First-principles data

Calculations on the second activated complex formed as H3PO4 splits the aluminum–nitrogen bond of AlCl2(H2O)-NHAl(OH)2(H2O) (a cluster mimicking AlN) in aqueous solution (3 further explicit waters, etchant at 1 mol/L, a path on which the metal first binds the new group; at this point: Al-N breaks) with B3LYP-D4/C-PCM yield a r(Al–N_leaving) of 3.049 Å and an imaginary frequency (absolute value) of 94 cm-1.

With ωB97X-D3(BJ), we obtain for the transition state of the gas-phase ligand exchange Sn(N(CH3)2)4 + Al(CH3)3 → Sn(N(CH3)2)3(CH3) + Al(N(CH3)2)(CH3)2 (via the spin-singlet route) a length of the forming Al–N bond of 1.84 Å and a Mayer bond order of the forming Al-N bond of 0.81.

Calculations on the reactant complex of the gas-phase ligand exchange SiH(N(CH3)2)3 + Al(CH3)3 → SiH(CH3)(N(CH3)2)2 + Al(N(CH3)2)(CH3)2 (singlet state) with ωB97X-D3(BJ) yield a r(Al–N) for the bond made in the reaction of 2.10 Å and a MBO(Al–N) for the bond formed during the reaction of 0.41.

Calculations on the product complex of the gas-phase ligand exchange Sc(Me-amd)Cp2 + AlCl3 → ScCp2Cl + Al(Me-amd)Cl2 (singlet; Me-amd: N,N'-dimethylacetamidinate) with ωB97X-D3(BJ) yield a r(Al–N) for the bond made in the reaction of 1.92 Å and a MBO(Al–N) for the bond formed during the reaction of 1.39.